When the (11-20) surface of millerite (NiS) (R3m) (14.1 Å film) is calculated with PBEsol, the density of states within about 0.2 eV of the Fermi level is 0.436 states/eV per atom.
When an atomically thin sheet of TaTe2 (P63/mmc, no. 194) (5-layer stack) is calculated with PBE+D3(BJ), the density of states within about 0.2 eV of the Fermi level is 0.795 states/eV per atom.
We ran LDA on a thin (111)-oriented layer of MgAg3 (thickness of about 7 Å, with substitution of the outermost Mg by Ti) (remark: doubtful) and found that its density of states within about 0.2 eV of the Fermi level is 1.132 states/eV per atom.
We ran PBEsol on the (110) surface of IrSn2 (Fm-3m) (4.5 Å film) (remark: doubtful) and found that its density of states within about 0.2 eV of the Fermi level is 0.492 states/eV per atom.
When 1T-PdTe2 is calculated with PBEsol, the density of states within about 0.2 eV of the Fermi level is 0.492 states/eV per atom and the mean Fermi velocity is 6.363 10⁵ m/s.
We ran PW91 on an YNi2Si2(1 0 0) slab (I4/mmm, no. 139) (4.0 Å slab) and found that its density of states within about 0.2 eV of the Fermi level is 0.795 states/eV per atom.
We ran PBE on a thin (100)-oriented layer of TiNiSi2 (film thickness ~8 Å, plane indexed on the ordered lattice, Nb replacing the outermost Ti atoms) and found that its density of states within about 0.2 eV of the Fermi level is 0.525 states/eV per atom.
When a tetragonal WSi2(0 0 1) slab (I4/mmm, no. 139) (11.7 Å slab) is calculated with AM05, the density of states within about 0.2 eV of the Fermi level is 0.487 states/eV per atom.
We ran LDA on InAuCuSb (P3m1, no. 156) and found that its density of states within about 0.2 eV of the Fermi level is 0.337 states/eV per atom and its mean Fermi velocity is 9.526 10⁵ m/s.
When a NiCu2(1 0 0) slab (Immm, no. 71) (6.2 Å slab) is calculated with PBEsol (remark: doubtful), the density of states within about 0.2 eV of the Fermi level is 0.683 states/eV per atom.
We ran LDA on a La2CdSi(0 1 0) slab (Amm2, no. 38) (6.8 Å slab) and found that its density of states within about 0.2 eV of the Fermi level is 1.160 states/eV per atom.
When NaMnSb (P4/nmm) is measured, the ordered moment is 4.08 μB (PbFCl type, for Mn, extrapolated to 0 K). When NaMnSb (P4/nmm, no. 129) is calculated with LDA (remark: not the ground state), the density of states within about 0.2 eV of the Fermi level is 0.736 states/eV per atom, the spin polarisation near the Fermi level is -21.45 % and the largest spin moment on one atom is 3.544 μB.
We ran LDA (VWN) on an atomically thin sheet of ReWS4 (Pm, no. 6) (2-layer stack) and found that its density of states within about 0.2 eV of the Fermi level is 0.457 states/eV per atom.
When a BaAl4(1 0 0) slab (I4/mmm, no. 139) (6.8 Å slab) is calculated with PBE, the density of states within about 0.2 eV of the Fermi level is 0.647 states/eV per atom.
When an orthorhombic PtSi(1 0 0) slab (8.5 Å slab) is calculated with RPBE, the density of states within about 0.2 eV of the Fermi level is 0.351 states/eV per atom.
We ran revPBE on an ε-Ti2N(0 0 1) slab (P42/mnm, no. 136) (4.5 Å slab) and found that its density of states within about 0.2 eV of the Fermi level is 1.066 states/eV per atom.